Formula, Symmetry, System, Theory, Remark, Result
monoclinic (P21/c) ZrO2 with Gd on 12.5% of the cation sites and Nb on 12.5% of the cation sites, -, "stress-free, one quasi-random Zr24Gd4Nb4O64 cell", HSE06 on r²SCAN+rVV10 geometries, not checked against measurements; 4f levels left out, theoretical energy band gap (counting any defect levels) 4.41 eV
gaseous Ru(acac)2, -, name: bis(acetylacetonato)ruthenium, ωB97M-V//ωB97X-D3(BJ), -, contribution of ruthenium 4d atomic orbitals to the molecular orbital that loses an electron on vertical ionization 80 %; contribution of oxygen 2p atomic orbitals to the molecular orbital that loses an electron on vertical ionization 12 %; root-mean-square orbital radius r_rms of the electron removed by vertical ionization 1.3 angstrom
a-In-Zn-O (In:Zn = 2:1) containing an Cl_i defect, -, "charge -1, as a chloride ion, with Cl bonded to Zn at 2.61 Å, In at 2.69 Å, In at 2.91 Å", r²SCAN, a learned potential made the glass, "maximum harmonic wavenumber ν̃_max of the defect atoms, host held fixed 218 cm^-1; Bader charge on that Cl atom -0.71 e"
splitting of chemisorbed SiCl2CH3 into adsorbed SiClCH3 and a chlorine adatom on Si-terminated WSi2(112) with the tetragonal structure, -, -, harmonic transition-state theory on optB88-vdW//rev-vdW-DF2, "the same calculation in rev-vdW-DF2 missed its lab check on barriers; no saddle, as the path falls straight to the products", "log10 of the rate constant of the forward reaction in s⁻¹ at 200 °C 8.5; log10 of the rate constant of the forward reaction in s⁻¹ at 300 °C 9.1; log10 of the rate constant of the forward reaction in s⁻¹ at 400 °C 9.5; log10(k_rev/s⁻¹) at 300 °C, per site at unit coverages 6.7"
wurtzite AlN with Zn on 25% of the cation sites and Si on 25% of the cation sites, -, "stress-free, one quasi-random Al24Zn12Si12N48 cell", HSE, the same calculation in r2SCAN+rVV10 missed its lab check, high-frequency relative permittivity ε_∞ perpendicular to c 4.46; ion-clamped dielectric constant parallel to c 4.61
*CH3CH(CH3)CH3 → *CH3CH(CH2)CH3 + *H on the Al/Ni-terminated NiAl(110) facet, -, -, harmonic transition-state theory on RPBE//rev-vdW-DF2, "the reactant is unbound in this method, so this means little", log10 of the rate constant of the forward reaction in s⁻¹ at 200 °C -3.5; log10 of the rate constant of the forward reaction in s⁻¹ at 300 °C -0.8; log10 of the rate constant of the forward reaction in s⁻¹ at 400 °C 1.2
clean (11-20)-oriented GaN surface, -, "reaction Al (adatom) + Ga (top layer) → Al (top layer) + Ga (adatom) (incorporation of an adatom), 1.14 nm² cell", RPBE//r²SCAN+rVV10, not checked against measurements; includes a rearrangement of the surface, "energy of incorporation, negative when favorable -1.70 eV"
amorphous In-Ga-Zn oxide (In:Ga:Zn = 2:1:1), -, "Zn atom (neighbours O at 1.97, 2.01, 2.03 and 2.18 Å; nearest metal Ga at 2.98 Å; 2.59 Å from the defect) at interstitial H (charge 0; as H on metal; nearest metals Ga at 1.9 Å, Zn at 2.6 Å, Ga at 2.7 Å, Ga at 2.8 Å and In at 2.9 Å)", r²SCAN, a learned potential made the glass; the isotropic part lacks core polarization; this form is never the stable one in HSE06, A_iso(⁶⁷Zn) -9.3 MHz; ⁶⁷Zn HFC tensor principal value of least magnitude -9.0 MHz; ⁶⁷Zn hyperfine tensor eigenvalue of second-largest magnitude -9.3 MHz; largest-magnitude ⁶⁷Zn A-tensor principal component -9.6 MHz
quartz (silica), #154, "C dopant on an O site paired with the F interstitial (C_O–F_i), charge -1, atom: F with 1 C at 1.46 Å, part of the defect", r²SCAN, -, ground-state q_Bader(F) -0.68 e
zinc-blende indium arsenide, #216, "Sn dopant on an In site (SnIn), charge +1, no free-carrier scattering", r²SCAN + T-matrix and Boltzmann transport, this method missed its lab check on dopants that give free carriers; the defect's scattering is probably a little low; the host's gap nearly or wholly closes in this functional, "lattice thermal conductivity (LTC) with 1 × 10^17 defects/cm^3 at T = 300 K 24.2 W/m-K; κ_ph (T = 300 K, n_def = 1 × 10¹⁸ cm⁻³) 24.2 W/m-K; lattice heat conductivity for 1 × 10¹⁹ defects per cubic centimeter at 300 K 23.9 W/m-K; lattice thermal conductivity (LTC) with 1 × 10^20 defects/cm^3 at T = 300 K 22.1 W/m-K; lattice thermal conductivity κ_L (300 K, 1e21 defects/cm³) 15.9 W/m-K"
freestanding (110)-oriented monoclinic ZrO2 (P21/c) thin film with a thickness of 8 cation layers, -, with 1 NH3 taken up on each face per 39 Å² cell, r²SCAN+rVV10, not checked against measurements; sensitive to the arrangement of H; the k-mesh can miss a band edge, energy from the valence band maximum to the vacuum level (average of both surfaces) 4.84 eV; mean electron affinity of the two faces 0.62 eV; theoretical energy band gap (counting any surface states) 4.22 eV
Pb substitutional at the Sn site of freestanding single-layer 1T-SnS2, -, -, r²SCAN+rVV10+SOC, such values missed their lab check, (2+/0) thermodynamic transition level above the valence band edge -0.32 eV; (2+/0) thermodynamic transition level below the conduction band edge 2.27 eV; absolute (+2/0) transition level (vacuum level = 0) -7.43 eV
monoclinic ZrO2(010) between TiN(001) electrodes with 5.5 more O per nm², -, Ti atom (bonded to 5 N at 1.96 to 2.16 Å and 1 O at 2.16 Å; bonded to the added O; 2.2 Å into the electrode from the electrode's outer plane) at O on N's site (4.3 Å into the electrode from the electrode's outer plane) in a stack, PBEsol ΔSCF on r²SCAN geometries, atoms' shifts narrowly missed their lab check; one small model of the interface, Ti 2p binding energy shift with respect to the same atom without the defect 0.09 eV; initial-state term of ΔE_B(Ti 2p) relative to the same atom in the defect-free model 0.19 eV; final-state contribution to the Ti 2p core-level shift relative to the same atom without the defect -0.10 eV
single Ir atom adsorbed on a two-monolayer pseudomorphic Ir film on Rh(111), -, -, GGA-PBEsol, functionals disagree on its spin; the added element's arrangement is assumed, "shortest interatomic distance to Ir at the equilibrium adsorption site (lowest in energy) 2.45 angstrom; adatom height at the lowest-energy site, relative to the outermost atom of the clean surface 1.90 angstrom; net Bader charge at the lowest-energy adsorption site -0.05 e; abs(μ_spin) on the adatom (Hirshfeld, lowest site) 0.00 Bohr magnetons; E_hcp − E_fcc -0.024 eV"
combined attack of HF and H3O⁺ on an In(OH)2(H2O)-OIn(OH)2(H2O) cluster representing In2O3 with In–O bond rupture in aqueous medium, -, "3 further explicit waters, etchant at 1 mol/L, its parts already together, a path on which the metal first binds the new group", PBE0-D3(BJ)/SMD//B3LYP-D4, "this method missed its lab check; the change with temperature is unreliable; the metal has fewer neighbors than in many solids, so may react far more easily than its film; the metal may hold too few waters; ωB97M-V's barriers on metals are below measured ones; forms with a further bridge, which can be much lower, were left out", log10 of the reaction rate per bond in 1/s from the Eyring equation at 80 °C with the preassociated etchant complex at 1 M 5.1
amorphous InGaZnO4 (a-InGaZnO4), -, "O atom (neighbours Zn at 1.87 Å (which has 4 O), Zn at 1.93 Å (5 O), Ga at 1.95 Å (5 O); 2.6 Å from the defect) at interstitial H (charge -1; as H on metal; nearest metals Ga at 1.8 Å, In at 1.9 Å, Ga at 2.7 Å, Zn at 3.0 Å and In at 3.1 Å)", r²SCAN, "not checked against measurements; a learned potential made the glass; usually not the lowest form at this charge; without the cell's charged background, about 0.2 eV higher per unit of positive charge; with the core hole its sign may differ", "ΔE_B(O 1s, initial state) with respect to the pristine-film O average -0.43 eV; O 1s binding energy shift in the initial-state approximation, relative to the same atom without the defect -0.59 eV"
Co (cobalt), #225, -, r²SCAN on rescaled PBEsol geometries, not checked against measurements, area-normalized bulk ballistic conductance G_bal/A along [111] at 300 K 1.23 ×10¹⁵ S/m²
gas-phase dissociation HfCp2F2 → HfCpF2 + Cp, -, -, PBE0-D3(BJ)//ωB97X-D3(BJ), not checked against measurements, bond dissociation energy D_0 3.87 eV
COOH* → CO2* + H* on Mo(111), -, -, rev-vdW-DF2, this method missed its lab check, forward activation barrier from the adsorbed reactant 0.46 eV
reaction CH3N(C)CH2CN(CH3)CH3* + O* → CH3N(C)CH2CN(CH2)CH3* + OH* on the Ni(111) surface, -, -, RPBE//rev-vdW-DF2, not checked against measurements, reaction energy with each species adsorbed separately 0.25 eV
amorphous carbon-doped silicon oxide (SiCOH) with a methyl/Si molar ratio of two thirds (represented by Si27C18O45H54), -, "one CO2 molecule, at one cell's lowest site, centred 2.6 Å from the nearest atom of the undisturbed glass, closest contact O to H 2.51 Å", PBE0-D3(BJ) on r²SCAN+rVV10 geometries, not checked against measurements; the glass is a bond-switching model, "incorporation energy E_inc (free-gas reference, negative means bound) -0.26 eV"
clean Ru(0001), -, "N atom (bonded to 2 C and Zr, and to Ru of the surface; one of 3 alike) of intact adsorbed ZrCp(NMe2)3, coverage 0.99 per nm²", r²SCAN on r²SCAN+rVV10 geometries, -, ground-state partial charge on N from Bader analysis -1.21 e; Bader charge of N with the core hole (hole charge included) -1.19 e; extra electrons in the adsorbate's Bader volumes with the core hole relative to the ground state (overestimate of charge transfer) 0.68
gas-phase protolysis Al(CH3CH(CH3)O)(CH3)2 + HCl → Al(CH3)2Cl + CH3CH(CH3)OH, -, -, CCSD(T)//ωB97X-D3(BJ), -, ΔH of reaction at 298 K -25.1 kJ/mol
dissociative ionization of gas-phase SiClBr2I by electron impact to give SiBr2I⁺ + Cl + 2e⁻, -, -, CCSD(T)//ωB97X-D3(BJ), not checked against measurements, 0 K thermochemical threshold energy 11.85 eV